Computed values

| crystal | case | method | remark | result |
|---|---|---|---|---|
| thermal ALD of TiAl on Al-terminated γ-TiAl(110) using sequential pulses of TiBr4, Al(CH3)3 and H2 | doses: 10 Pa for 2 s then 100 Pa for 10 s then 100 Pa for 10 s, with 5 s purges | a mean-field microkinetic model on RPBE//rev-vdW-DF2 (worse than guessing on published processes) | this model missed its lab check; saturation is unsure, as dense layers rebuild the surface; etching, with solid C favoured; that may be false, as this functional puts deposition too far uphill; the amount may depend on the film's assumed reach; the co-reactant alone keeps depositing its own metal; etching may be this functional's error | net Al GPC at 300 °C -7.5 atoms/nm²; net Ti GPC at 300 °C -7.5 atoms/nm²; net Al GPC at 400 °C -7.5 atoms/nm²; net Ti GPC at 400 °C -7.5 atoms/nm² |
| thermal ALD of Al3Ta on Al-terminated Al3Ta(110) from TaBr5, then AlH3(N(CH3)3) | doses: 10 Pa for 2 s then 100 Pa for 10 s, with 5 s purges | a mean-field microkinetic model on optB88-vdW//rev-vdW-DF2 (worse than guessing on published processes) | this model missed its lab check; some by-products' volatility is assumed; saturation is unsure, as dense layers rebuild the surface; the cycles deposit an excess of the co-reactant's metal, off the film's composition; the amount may depend on the film's assumed reach; the co-reactant alone keeps depositing its own metal | net Al GPC at 300 °C 21000 atoms/nm²; net Ta GPC at 300 °C 8.5 atoms/nm²; net Al GPC at 400 °C 300000 atoms/nm²; net Ta GPC at 400 °C 14 atoms/nm² |
| Ti(CH3CH(CH3)O)4/Al(CH3)3/H2 thermal ALD of Al3Ti on Al-terminated Al3Ti(110) | doses: 10 Pa for 2 s then 100 Pa for 10 s then 100 Pa for 10 s, with 5 s purges | a mean-field microkinetic model on r²SCAN+rVV10//rev-vdW-DF2 (worse than guessing on published processes) | this model missed its lab check; the model has no sink for the precursor's carbon, so any that stays limits growth; saturation is unsure, as dense layers rebuild the surface; no growth of Al3Ti, with solid TiC favoured; that may be false, as this functional puts deposition too far uphill; not yet steady | net Al GPC at 100 °C 0.00 atoms/nm²; net Ti GPC at 100 °C 0.0064 atoms/nm² |
| thermal ALD of RhAl on Al/Rh-terminated RhAl(110) from Rh(Me-amd)(CO)2, then Al(CH3)2Cl, then H2 | doses: 10 Pa for 2 s then 100 Pa for 10 s then 100 Pa for 10 s, with 5 s purges, Me-amd: N,N'-dimethylacetamidinate | a mean-field microkinetic model on rev-vdW-DF2 (worse than guessing on published processes) | this model missed its lab check; growth from the precursor alone may be false; the precursor already loosens a ligand as it lands; the model has no sink for the precursor's carbon, so any that stays limits growth; self-limited growth, with solid Al2O3 favoured; growth that counts as self-limited may still rise with the dose | net Al GPC at 100 °C 3.2 atoms/nm²; net Rh GPC at 100 °C 3.2 atoms/nm² |
| thermal ALD of CuAl2 on Al-terminated θ-CuAl2(001) from Cu(P(CH3)3)(acac), then Al(CH3)3 | doses: 10 Pa for 2 s then 100 Pa for 10 s, with 5 s purges, acac: acetylacetonate | a mean-field microkinetic model on optB88-vdW//rev-vdW-DF2 (worse than guessing on published processes) | this model missed its lab check; the precursor already loosens a ligand as it lands; the model has no sink for the precursor's carbon, so any that stays limits growth; saturation is unsure, as dense layers rebuild the surface; no growth of CuAl2, with solid Al2O3 favoured; that may be false, as this functional puts deposition too far uphill; not yet steady | net Al GPC at 300 °C 0.0073 atoms/nm²; net Cu GPC at 300 °C 0.00 atoms/nm² |
| RuO4/Al(CH3)3/H2 thermal ALD of RuAl (dosed in that order) on Al-terminated RuAl(100) | doses: 10 Pa for 2 s then 100 Pa for 10 s then 100 Pa for 10 s, with 5 s purges | a mean-field microkinetic model on rev-vdW-DF2 (worse than guessing on published processes) | this model missed its lab check; saturation is unsure, as dense layers rebuild the surface; no growth of RuAl, with solid Al2O3 favoured; that may be false, as this functional puts deposition too far uphill; not yet steady | net Al GPC at 300 °C -0.016 atoms/nm²; net Ru GPC at 300 °C 0.00 atoms/nm² |
| thermal ALD of Al3Sc on Al/Sc-terminated Al3Sc(111) from Sc(Me-amd)3, then Al(CH3)3, then H2 | doses: 10 Pa for 2 s then 100 Pa for 10 s then 100 Pa for 10 s, with 5 s purges, Me-amd: N,N'-dimethylacetamidinate | a mean-field microkinetic model on RPBE//rev-vdW-DF2 (worse than guessing on published processes) | this model missed its lab check; the precursor already loosens a ligand as it lands; the model has no sink for the precursor's carbon, so any that stays limits growth; saturation is unsure, as dense layers rebuild the surface; the cycles deposit an excess of the co-reactant's metal; the co-reactant alone keeps depositing its own metal | net Al GPC at 400 °C 1.9 atoms/nm²; net Sc GPC at 400 °C 0.00 atoms/nm² |
| thermal ALD of CoAl on Al/Co-terminated CoAl(110) from Co(EtCp)2, then Al(CH3)3 | doses: 10 Pa for 2 s then 100 Pa for 10 s, with 5 s purges | a mean-field microkinetic model on r²SCAN+rVV10//rev-vdW-DF2 (worse than guessing on published processes) | this model missed its lab check; the model has no sink for the precursor's carbon, so any that stays limits growth; the slab's lower magnetic state isn't used; no growth of CoAl, with solid C favoured; that may be false, as this functional puts deposition too far uphill | net Al GPC at 200 °C 0.00 atoms/nm²; net Co GPC at 200 °C 0.00 atoms/nm²; net Al GPC at 300 °C 0.00 atoms/nm²; net Co GPC at 300 °C 0.00 atoms/nm²; net Al GPC at 400 °C 0.00 atoms/nm²; net Co GPC at 400 °C 0.00 atoms/nm² |
| Ir(CH2CHCH2)3/Al(N(CH3)2)3/H2 thermal ALD process for IrAl on Al/Ir-terminated IrAl(110) | doses: 10 Pa for 2 s then 100 Pa for 10 s then 100 Pa for 10 s, with 5 s purges | a mean-field microkinetic model on RPBE//rev-vdW-DF2 (worse than guessing on published processes) | this model missed its lab check; the model has no sink for the precursor's carbon, so any that stays limits growth; no growth of IrAl, with solid AlN favoured; that may be false, as this functional puts deposition too far uphill; not yet steady | net Al GPC at 400 °C 0.029 atoms/nm²; net Ir GPC at 400 °C 0.00 atoms/nm² |
| thermal ALD of NiAl on Al/Ni-terminated NiAl(110) from NiCp(NO), then Al(CH3)3 | doses: 10 Pa for 2 s then 100 Pa for 10 s, with 5 s purges | a mean-field microkinetic model on rev-vdW-DF2 (worse than guessing on published processes) | this model missed its lab check; the model has no sink for the precursor's carbon, so any that stays limits growth; no growth of NiAl, with solid C favoured; that may be false, as this functional puts deposition too far uphill | net Al GPC at 100 °C 0.00 atoms/nm²; net Ni GPC at 100 °C 0.00 atoms/nm² |